formula & symmetry & system & functional & remark & result & observed \\
\hline
Si5Ge3O16 & P1 & - & DFT-PBEsol & - & energy relative to the composition-weighted average of SiO2 and GeO2 in their C2/c forms 7.404 meV atom⁻¹ & - \\
AgCu2Ni & R-3m & (11-20)-oriented surface, film 7.9 angstroms in thickness & DFT-HSE06 & doubtful: it includes the strain energy of another functional's geometry & E_surf 0.71 J m-2 & - \\
wurtzite AsIn & P63mc & - & DFT-r2SCAN & - & a-axis lattice constant 4.311 Å; cell length c 7.084 Å; theoretical density 5.528 g/cm³; average nearest-neighbor distance 2.643 Å; average distance d_avg from As to the 4 nearest atoms 2.645 Å & a = 4.274 Å (wurtzite); AsIn (zincblende, F-43m): density = 5.667 g/cm³ \\
Fe9ReGe8 & Cmmm & close pair & DFT-r2SCAN & - & closest separation of the Re atom pair 2.382 Å & - \\
Cr4VW3 & P4/mmm & (110)-oriented surface, film 8.4 angstroms in thickness & r2SCAN+rVV10 & - & E_surf 3.81 J m-2 & - \\
CsK2Sb & Fm-3m & Na_Cs center, 1/8 substitution & DFT-r2SCAN & - & a-axis lattice constant 8.609 Å; doped-site bond distance d_avg, averaged over the 8 nearest neighbours 3.654 Å; relative change in volume per atom -1.269 % & - \\
stibnite S3Sb2 & - & Pt_Sb center (3-fold site), 1/16 substitution & MACE-MPA-0 (machine-learned potential) & doubtful: it includes the strain energy of another functional's geometry & substitutional energy 0.52 eV & - \\
CuMg2Sc3 & P4/mmm & (110)-oriented surface, film 9.2 angstroms in thickness & DFT (LDA) & - & E_vac − EF 3.58 eV & - \\
InGaAl3Sb5 & P1 & Zn substituting for Al (site 3 of 3), 1 in 9 & MS0 & doubtful: it includes the strain energy of another functional's geometry & substitutional energy 0.76 eV & - \\
FGaMoO4 & P4/nmm & (100)-oriented surface, film 6.8 angstroms in thickness & DFT-PBEsol & - & average nearest-neighbor distance 1.804 Å; slab thickness d between the centres of the outermost atoms 6.505 Å; shortest nearest-neighbor distance 1.685 Å & - \\
Cr6Ge6Zr & P6/mmm & - & DFT-HSE06 & - & electronic density of states near the Fermi level (within about 0.4 eV) 0.465 states/eV per atom & - \\
BiBrPo & P3m1 & 2D slab, 1L & DFT (LDA) & - & theoretical band gap 1.40 eV & - \\
PtS4Ti & P-3m1 & N_S center (next to 3 Ti), 1/16 substitution & r2SCAN+D3(BJ) & - & substitutional energy 1.42 eV & - \\
Ba2Si & Pnma & (001) surface, 14.9 Å film & DFT-r2SCAN & - & E_surf 0.44 J m-2 & - \\
ordered BeGeP0.5As1.5 & C2 & Pb_Ge center, 1/8 substitution & DFT-r2SCAN & - & a-axis lattice constant 12.07 Å; b lattice parameter 5.391 Å; cell length c 5.385 Å; doped-site bond distance d_avg, averaged over the 4 nearest neighbours 2.613 Å; relative change in volume per atom 2.253 % & - \\
Ag2SSiTe2 & Cmc21 & - & PET-OMAD-S (machine-learned potential) & - & Debye temperature from elastic constants 169.6 K & - \\
AlBGaN3 & Cmc21 & neutral Va_N center (site 1 of 3), periodic cell with 24 atoms & DFT-r2SCAN & - & mean radial displacement of the defect's first coordination shell (positive outward) 0.049 Å; largest displacement magnitude among host-lattice atoms 0.264 Å & - \\
AuAgSb & F-43m & neutral Sb-on-Au antisite, 24-atom cell, from the pure elements & PET-OMAD-S (machine-learned potential) & - & E_form 0.88 eV & - \\
HfPd3Te10V & P1 & neutral Va_Te center (site 5 of 10), periodic cell with 30 atoms & DFT (LDA) & - & electronic density of states near the Fermi level (within about 0.4 eV) 0.528 states/eV per atom; spin polarization around the Fermi energy 10.05 %; cell spin magnetic moment 1.128 μB; maximum local spin moment 0.790 μB & - \\
BaNi2SnSb & P4/nmm & (100) surface, 9.0 Å film & r2SCAN+rVV10 & - & E_surf 0.98 J m-2 & - \\
C5Nb2Si2Zr & P3m1 & As_C center (next to 4 Nb), 1/20 substitution & HLE17 & - & electronic density of states near the Fermi level (within about 0.4 eV) 0.271 states/eV per atom & - \\
Ca2O6RhRu & C2/m & (110)-oriented surface, film 11.9 angstroms in thickness & WC & - & electronic density of states near the Fermi level (within about 0.2 eV) 0.633 states/eV per atom; spin polarization around the Fermi energy -0.88 %; maximum local spin moment 0.524 μB & - \\
Ir3Zn & Imm2 & (100)-oriented surface, film 4.1 angstroms in thickness & MGGAC & - & theoretical band gap 0.00 eV & - \\
HfO8SiTi2 & Imm2 & neutral Va_Ti center (site 2 of 2), 48-atom supercell, referenced to the pure elements & SCAN+rVV10 & doubtful: it includes the strain energy of another functional's geometry & E_form 15.05 eV & - \\
AsBaPd & - & slab cut parallel to the (11-20) plane, with a thickness of about 9 Å & DFT-HSE06 & - & E_vac − EF 3.27 eV & - \\
CaLaIrZn & C2 & - & DFT-HSE06 & - & electronic density of states near the Fermi level (within about 0.4 eV) 0.530 states/eV per atom & - \\
ordered Ga0.75Al0.25P0.5Sb0.5 & Pmm2 & - & DFT-PBEsol & - & G_VRH 38.21 GPa; modulus of elasticity (Hill average) 95.98 GPa; Poisson's ratio (Hill) 0.256; HV (empirical estimate) 5.769 GPa & - \\
Ga4PAs2Sb & Pm & neutral Sb-on-As antisite (site 1 of 2), 32-atom cell & optPBE-vdW & doubtful: the k-points may have missed a band edge, or a crossing of bands & theoretical HOMO-LUMO gap 0.041 eV & - \\
Y2ScZn & P4mm & Zr substituting for Y (next to 1 Sc, 8 Y and 4 Zn), 1 in 16 & DFT-r2SCAN & - & substitutional energy 0.52 eV & - \\
NiPd3Ge4 & Cc & - & DFT-r2SCAN & - & average distance d_avg from Ni to the 10 nearest atoms 2.676 Å; average distance d_avg from Pd to the 10 nearest atoms 2.710 Å & - \\
Hf2RuSi2 & C2/m & Co substituting for Ru, 1 in 6 & AM05 & doubtful: it includes the strain energy of another functional's geometry & substitutional energy 0.00 eV & - \\
S4Te2VZr2 & - & P_Te center (next to 2 V and 1 Zr) in a sheet, 1/6 substitution & DFT-PBEsol & - & substitutional energy 0.61 eV & - \\